First-principles data

hydroxylated wurtzite-phase ZnO(101̄0) carrying 3.0 terminal and 3.0 bridging OH with 3.0 co-adsorbed H₂O per nm², surface O atom (bonded to H and Zn, and to Hf of the adsorbate; accepting an H bond from O; 0.1 Å above the adsorbate-free surface's top heavy atom) beside the adsorbed product of the step O-H* + Hf(NMe2)4 → O-Hf(NMe2)3* + HNMe2, coverage = 0.75/nm2 / r²SCAN+rVV10 (remark: the product may have lower forms) / bond length O-H 0.97 Å / bond length O-Zn 1.97 Å / bond length O-Hf (to the adsorbate) 2.18 Å / hydrogen-bond length from H to its acceptor (accepted from O) 2.02 Å
low-cristobalite SiO₂ (101) facet terminated by single silanols at 4.9/nm², O atom (in F4HO2W; bonded to H and O; donating an H bond to O) of the adsorbed product of the step O-WF5* + H2O2 → O-WF4(OOH)* + HF (earlier: WF6 binds at O-H and loses F as HF), coverage = 0.61/nm2 / r²SCAN+rVV10 (remark: the product may have lower forms) / bond length O-H 0.99 Å / bond length O-O 1.39 Å / hydrogen-bond length from H to its acceptor (donated to O) 1.74 Å / height above the adsorbate-free surface's top heavy atom 2.1 Å
hydroxyl-covered monoclinic HfO₂(001) with a bridging OH density of 7.6 × 10¹⁴ cm⁻², O atom (bonded to H and C; accepting an H bond from O, donating an H bond to O) of intact adsorbed hexafluoroacetylacetone (enol), coverage = 0.95/nm2 / r²SCAN+rVV10 (remark: at best metastable, as a reacted form is lower) / bond length O-H 0.97 Å / bond length O-C 1.41 Å / hydrogen-bond length from H to its acceptor (accepted from O) 1.92 Å / hydrogen-bond length from H to its acceptor (donated to O) 2.14 Å / height above the adsorbate-free surface's top heavy atom 1.7 Å
hydroxylated α-Al2O3(0001), with 15.3 bridging OH per nm², surface O atom (bonded to H and 2 Al, and to Ga of the adsorbate; donating an H bond to O; 0.1 Å above the adsorbate-free surface's top heavy atom) beside intact adsorbed Ga(NMe2)3, coverage 0.73 per nm² / r²SCAN+rVV10 / bond length O-H 0.99 Å / shortest bond length O-Al 1.91 Å / longest bond length O-Al 2.11 Å / bond length O-Ga (to the adsorbate) 2.04 Å / hydrogen-bond length from H to its acceptor (donated to O) 1.78 Å
clean CoSi₂(111) with the surface stacking sequence Si/Co/Si, O atom (bonded to H and C, and to Si of the surface) of intact adsorbed tBuOH, coverage = 0.91/nm2 / r²SCAN+rVV10 / bond length O-H 0.98 Å / bond length O-C 1.52 Å / bond length O-Si (to the surface) 1.88 Å / height above the adsorbate-free surface's top heavy atom 1.7 Å
hydroxylated rutile SnO₂(110), 4.7 OH_t and 4.7 OH_b per nm², O atom (in HOZn; bonded to H and Zn; accepting an H bond from O) of the adsorbed product of the step O-ZnEt* + H2O → O-Zn(OH)* + C2H6 (earlier: ZnEt2 binds at O-H and loses Et as C2H6), coverage = 0.78/nm2 / r²SCAN+rVV10 (remark: the product may have lower forms) / bond length O-H 0.96 Å / bond length O-Zn 1.80 Å / hydrogen-bond length from H to its acceptor (accepted from O) 2.13 Å / height above the adsorbate-free surface's top heavy atom 2.0 Å